Simulation summary

- gas-phase ion-pair formation e⁻ + Sb(OMe) → Sb⁻ + OCH3⁺ (rearranged) + e⁻: CCSD(T)//ωB97X-D3(BJ) (remark: not checked against measurements) thermochemical threshold energy at 0 K 8.61 eV
- CF2CN + F⁺ + 2e⁻ channel in the electron ionization of gas-phase CF3CN, parent molecule: trifluoroacetonitrile: PBE0-D3(BJ)//ωB97X-D3(BJ) thermochemical threshold energy at 0 K 22.22 eV
- CF + I⁺ + 2e⁻ channel in the electron ionization of gas-phase CFI: B2GP-PLYP-D3(BJ)//ωB97X-D3(BJ) (remark: this method's mean absolute error is over its lab check's limit) thermochemical threshold energy at 0 K 12.10 eV
- SFCl + F⁺ + 2e⁻ channel in the electron ionization of gas-phase SF2Cl: r2SCAN-D4//ωB97X-D3(BJ) (remark: not checked against measurements) thermochemical threshold energy at 0 K 20.06 eV
- dissociative electron attachment to gas-phase CH3CHFCH3 yielding H⁻ and CH3CHFCH2, parent molecule: 2-fluoropropane: PBE0-D3(BJ)//ωB97X-D3(BJ) (remark: not checked against measurements) thermochemical threshold energy at 0 K 3.64 eV
- gas-phase dissociative electron attachment e⁻ + MoCl4(NCMe)2 → MoCl3(NCMe)2⁻ (as loosely held pieces) + Cl, NCMe: acetonitrile: r2SCAN-D4//ωB97X-D3(BJ) (remark: not checked against measurements) thermochemical threshold energy at 0 K 1.48 eV
- PbCl⁺ formation from gas-phase PbOCl (e⁻ + PbOCl → PbCl⁺ + O + 2e⁻): PBE0-D3(BJ)//ωB97X-D3(BJ) (remark: not checked against measurements) thermochemical threshold energy at 0 K 10.07 eV
- gas-phase dissociative electron attachment e⁻ + PH(iPr) → PH + iPr⁻: r2SCAN-D4//ωB97X-D3(BJ) (remark: not checked against measurements) thermochemical threshold energy at 0 K 2.87 eV